Simulation summary

AgTlSe (Pnma) was studied in DFT-HSE06, where its calculated band-gap energy equals 1.1 eV.